We ran r2SCAN+D3(BJ) on HfOI2 [R3m] (at 1 GPa) and found that its average volume per atom is 23.2 Å3/atom.

When LiCo3C [Pm-3m] is calculated with DFT (LDA) (remark: doubtful: it includes the strain energy of another functional's geometry), the formation energy from the elements is 0.01 eV per atom.